{"compound": "hafnon (HfSiO4)", "system": "substitutional Ni impurity at the Hf site (Ni_{Hf}), charge -1, spin 3/2, about Cs symmetry, nucleus: O with 1 Si at 1.62 Å and 1 Hf at 2.09 Å, 2.35 Å from the atom with the most spin", "method": "HSE06", "isotropic ¹⁷O hyperfine coupling a [MHz]": -12.4, "axial ¹⁷O hyperfine coupling b (A∥ = a + 2b) [MHz]": -6.36, "quadrupole coupling eQVzz/h of ¹⁷O [MHz]": 3.44, "field-gradient asymmetry η": 0.55, "net spin on the atom (in its Voronoi cell) [electrons]": 0.102, "net s spin on the atom (in its PAW sphere) [electrons]": 0.005}
{"compound": "O/1H-WSe2 (one O atom, pristine free-standing monolayer)", "method": "HSE06-D3(BJ) on r2SCAN+rVV10 geometries", "remark": "barely checked against measurements; a lower site may be missing", "binding energy (at its deepest site, against the free atom, positive if bound) [eV]": 2.68, "energy relative to ½ O2 (at its deepest site) [eV]": 0.00}
{"compound": "monolayer of SnS-type Si2SeTe whose upper sublayer holds Si and Se and whose lower sublayer holds Si and Te", "system": "after relaxation of an initially polar structure", "method": "r2SCAN", "remark": "not checked against measurements; another form is lower than the polar one", "lattice constant along the armchair axis [Å]": 4.810, "lattice constant along the zigzag axis [Å]": 3.774, "thickness between its outer atomic planes [Å]": 2.57, "polar displacement of the metals along the armchair axis [Å]": 0.662, "electrostatic potential step (vacuum above minus below) [V]": -0.139}
{"compound": "the reaction Ir(Me-amd)(CO)2* → Ir(CH3NC(CH3)NCH2)(CO)2* + H* on Ir(111) precovered with 15.5 Zn per nm²", "system": "1.61 nm² cell, Me-amd: N,N'-dimethylacetamidinate", "method": "harmonic transition-state theory on rev-vdW-DF2", "remark": "this method missed its lab check on clean surfaces' barriers; may be too fast, as any rise to the separated fragments isn't counted", "log10 of the forward rate constant in s⁻¹ (200 °C)": -3.2, "log10 of the forward rate constant in s⁻¹ (300 °C)": -0.5, "log10 of the forward rate constant in s⁻¹ (400 °C)": 1.4, "log10 of the reaction probability per collision from the gas (300 °C)": -9.1}
{"compound": "CuAl2", "space_group": "I4/mcm, tetragonal", "system": "pair of substitutional ruthenium (replacing copper) and interstitial carbon atoms, θ phase, 96-atom host supercell", "method": "r2SCAN", "remark": "not checked against measurements", "binding energy (of the most stable configuration found, positive if they attract) [eV]": 0.210}
{"compound": "dissociation of the RhO(1,3-cyclohexadiene) adsorbate into Rh(1,3-cyclohexadiene)* and O* on Rh(211)", "system": "chd: 1,3-cyclohexadiene", "method": "harmonic transition-state theory on optB88-vdW//rev-vdW-DF2", "remark": "the same calculation in rev-vdW-DF2 missed its lab check on barriers; an adsorbate's ring lies on the surface, and has nearly left its metal", "log10 of the forward rate constant in s⁻¹ (200 °C)": 11.5, "log10 of the forward rate constant in s⁻¹ (300 °C)": 11.7, "log10 of the forward rate constant in s⁻¹ (400 °C)": 11.9}
{"compound": "borophosphosilicate glass (BPSG) with 3 B and 2 P atoms per 14 Si atoms (Si28B6P4O75 cell)", "system": "reaction P-O + CH3OH → P-OCH3 + H-O of one molecule with one P-O bond, at a representative 1.57 Å P–O bond, attacked P coordinated by 4 O, leaving O by 1 P and 1 Si, P–O–Si angle 123°", "method": "rev-vdW-DF2 on r2SCAN+rVV10 geometries", "remark": "not checked against measurements; the glass is a bond-switching model", "energy of the molecule beside the bond before it reacts (relative to the free gas and the empty glass) [eV]": -0.52}
{"compound": "rutile SnO2", "system": "Sb–In defect pair (Sb_{Sn}–In_{Sn}), charge +1, spin 1/2, about Cs symmetry, nucleus: Sn with 6 O at 2.07 to 2.08 Å, 3.7 Å from the atom with the most spin", "method": "r2SCAN on HSE06 geometries", "net spin on the atom (in its Voronoi cell) [electrons]": -0.001}
{"compound": "lone aluminum adatom at a B step on Al(111) whose edge has nickel in every second site", "method": "transition-state theory on PBEsol with r2SCAN+rVV10's prefactor", "remark": "the same calculation in r2SCAN+rVV10 missed its lab check on barriers; a lower route may have been missed; the adatom is metastable, as it's lower once it enters or rearranges the surface; probably depends on the cell's size; the clean slab's structure differs between functionals; the added element's arrangement is assumed; only a scale, as the barrier is under 3 kT", "rate per path of descending the step by exchange (25 °C) [s⁻¹]": 1.2e+12, "rate per path of descending the step by exchange (100 °C) [s⁻¹]": 1.4e+12, "rate per path of descending the step by exchange (250 °C) [s⁻¹]": 1.9e+12, "rate per path of descending the step by exchange (400 °C) [s⁻¹]": 2.2e+12}
{"compound": "near-interfacial V_O in an amorphous La2O3/HfO2 bilayer, both layers amorphous", "system": "z = 5.7 Å into a-La2O3 (z = 0 at interface 1), bonding neighbors: 4 La", "method": "HSE06", "remark": "one site in one model; a metastable level; the glass itself may hold the carrier; a lower electronic state wasn't relaxed; a nearby site is lower; a lower state of another sort isn't counted; not converged with the cell's size; this method missed its lab check", "transition level above valence band of amorphous La2O3 (+1/0) [eV]": 4.08, "transition level below conduction band of amorphous La2O3 (+1/0) [eV]": 0.64, "transition level above valence band of amorphous HfO2 (+1/0) [eV]": 4.80, "transition level below conduction band of amorphous HfO2 (+1/0) [eV]": 0.76}
{"compound": "gas-phase dissociation Pt(OH)(hfac)⁻ → Pt(hfac) + OH⁻", "system": "hfac: hexafluoroacetylacetonato", "method": "ωB97M-V//ωB97X-D3(BJ)", "remark": "not checked against measurements", "dissociation energy at 0 K [eV]": 4.27}
{"compound": "(101)-oriented alpha-cristobalite SiO2 with 4.9 Q3 Si-OH surface sites per nm²", "system": "band of the La-O stretch of OH bonded to La (one mode per cell) at the reacting site after the step La-O-H* + HfCl4 → La-O-HfCl3* + HCl (earlier: LaCp3 binds at O-H and loses Cp as CpH, then H2O replaces the grafted group's Cp with OH, releasing CpH (twice)), 1.6 nm² supercell", "method": "rev-vdW-DF2", "remark": "such values missed their lab check in r2SCAN+rVV10; the product may have lower forms; less sure, as it couples to atoms that were held", "harmonic wavenumber [cm-1]": 472}
{"compound": "the aqueous cleavage of the Al-N bond of Al(NH2)2(NH3)-NHAl(NH2)2(NH3) (a cluster model of AlN) by water", "system": "3 further explicit waters, in pure water, hydrolysis", "method": "LC-ωPBE-D3(BJ)/SMD//B3LYP-D4", "remark": "this method missed its lab check; the metal has fewer neighbors than in many solids, so may react far more easily than its film; the metal may hold too few waters; ωB97M-V's barriers on metals are below measured ones; forms with a further bridge, which can be much lower, were left out", "Gibbs energy barrier at 25 °C (largest rise from the reactants or any minimum reached first) [kJ/mol]": 35.5, "log10 of the Eyring rate per bond in s⁻¹ (25 °C, in pure water)": 6.6}
{"compound": "H2 on Si-terminated IrSi(011) (cell axes b < a < c) pre-covered with 12.7 H/nm²", "system": "1.57 nm² surface supercell", "method": "rev-vdW-DF2", "remark": "this method missed its lab check on clean surfaces", "adsorption energy (negative if bound) [eV]": -0.07, "change in adsorption energy from the clean surface (positive if weaker) [eV]": -0.01}
{"compound": "amorphous Ga-Zn-O with Ga:Zn = 2:1", "system": "O atom (bonded to 3 Ga at 1.82 to 2.00 Å), undefected host, quenched structure no. 8", "method": "HSE06 on r2SCAN geometries", "remark": "such values missed their lab check; a learned potential made the glass; the sign means little, as η is near 1", "quadrupole coupling C_Q of ¹⁷O [MHz]": 4.92}
{"compound": "the second transition state in the aqueous cleavage of the Hf-O bond of Hf(OH)3-OHf(OH)3 (a cluster model of HfO2) by HF2⁻", "system": "no further explicit waters, etchant at 1 mol/L, a path on which the metal first binds the new group; at this point: Hf-F forms", "method": "B3LYP-D4/C-PCM", "magnitude of the imaginary frequency [cm-1]": 96}